Calculated properties

r²SCAN predicts that C14 Laves phase Mg₂Cu₃Si has a formation energy per atom of -0.25 eV atom⁻¹.

r²SCAN predicts that wurtzite lithium bromide [P6₃mc] has a formation energy per atom of -1.74 eV atom⁻¹. As measured, LiBr (Fm-3m) has a formation enthalpy of -83.7 kcal/mol, or -1.81 eV/atom (single crystal, 298 K).

r2SCAN+U predicts that Fe3V(PO4)4 [Pm] has a formation energy per atom of -2.28 eV atom⁻¹.

r²SCAN gives SrTb₂Se₄ [Pnma] a formation energy per atom of -2.27 eV atom⁻¹.

r2SCAN+rVV10 gives Fe7Co [P4/mmm] a formation energy per atom of -0.06 eV atom⁻¹.

r²SCAN predicts that MgCdSeS [Pna21] has a formation energy per atom of -1.17 eV atom⁻¹.

r²SCAN gives V₂BC [Cmcm] a formation energy per atom of -0.72 eV atom⁻¹.

r²SCAN predicts that Ti₃Nb₃Sn₂ [R32] (spin-paired calculation) has a formation energy per atom of -0.28 eV atom⁻¹.

r²SCAN predicts that Rb₂CoF₄ [I4/mmm] has a formation energy per atom of -2.71 eV atom⁻¹.

r2SCAN+rVV10 predicts that Th₂Hg [I4/mcm] has a formation energy per atom of -0.22 eV atom⁻¹.

r2SCAN+rVV10 predicts that CABB [Fm3̄m] has a formation energy per atom of -1.30 eV atom⁻¹.

r²SCAN gives K₂Zr₂O₅ [Pnna] a formation energy per atom of -3.07 eV atom⁻¹.

r²SCAN predicts that SrNb₇O₉ [P4/mmm] has a formation energy per atom of -2.50 eV atom⁻¹.

r²SCAN predicts that ThHf₂Fe₉ [R3̄m] has a formation energy per atom of -0.13 eV atom⁻¹.

r²SCAN gives Pa₃Si [Pm3̄m] a formation energy per atom of -0.32 eV atom⁻¹.

r²SCAN gives Ca3Fe2Zr2SiO12 [I41/acd] a formation energy per atom of -3.06 eV atom⁻¹.

r2SCAN+rVV10 predicts that strontium fluorosilicate [R3̄m] has a formation energy per atom of -3.86 eV atom⁻¹.

r2SCAN+rVV10 predicts that BaSrHfSnO₆ [F4̄3m] has a formation energy per atom of -3.14 eV atom⁻¹.

r²SCAN gives Ti₃Mn₂In [P4/mmm] a formation energy per atom of -0.17 eV atom⁻¹.

r²SCAN gives Fe₅Ni₃ [Cmmm] a formation energy per atom of -0.05 eV atom⁻¹.

r²SCAN gives Li₂Pt₃Ge [R3̄m] a formation energy per atom of -0.62 eV atom⁻¹.

r2SCAN+D4 predicts that Bi₄Te₂Se [R3̄m] has a formation energy per atom of -0.24 eV atom⁻¹.

r2SCAN+U predicts that Mn₃(SeO₃)₄ [P2₁/c] has a formation energy per atom of -1.29 eV atom⁻¹.

r²SCAN gives Hf₃Fe₈Zn [R3m] a formation energy per atom of -0.16 eV atom⁻¹.